Computed values

- post-anneal Si (20 nm layer with [P] = 1×10²¹ cm⁻³, substrate [B] = 1×10¹⁸ cm⁻³, T = 1250 °C, t = 0.0054 s, interstitial concentration multiplier 0.4): our DFT code (PBEsol) drive-in 6.57 nm, sheet resistance 211 Ω/sq, slope at the junction 0.706 nm/decade, active dopant at the surface 41.8 10¹⁹ cm⁻³
- Si:P (32 nm, 4×10²⁰ cm⁻³) on Si:In (4×10¹⁸ cm⁻³) annealed for 0.001 s at 1200 °C: VASP (LDA) drive-in 2.76 nm, sheet resistance 159 Ω/sq, slope at the junction 0.619 nm/decade, active dopant at the surface 33.3 10¹⁹ cm⁻³
- Si:P (20 nm, 5×10²⁰ cm⁻³) on Si:Ga (3×10¹⁸ cm⁻³) annealed for 0.0043 s at 1250 °C: VASP (r2SCAN) with the Fermi model drive-in 15.3 nm, sheet resistance 192 Ω/sq, slope at the junction 1.63 nm/decade, active dopant at the surface 32.3 10¹⁹ cm⁻³
- Si junction formed by driving in As from a 30 nm, 5×10²⁰ cm⁻³ doped layer into a background of 6×10¹⁷ cm⁻³ In at 1250 °C for 0.002 s with the interstitial population scaled by 5: VASP (LDA) drive-in 3.09 nm, sheet resistance 177 Ω/sq, slope at the junction 0.442 nm/decade, active dopant at the surface 27.9 10¹⁹ cm⁻³
- 30 nm of Si with 1×10²¹ cm⁻³ As on 1×10¹⁷ cm⁻³ B, after 0.0025 s at 1250 °C with 2 times the interstitials: VASP (LDA) drive-in 2.79 nm, sheet resistance 185 Ω/sq, slope at the junction 0.308 nm/decade, active dopant at the surface 25.1 10¹⁹ cm⁻³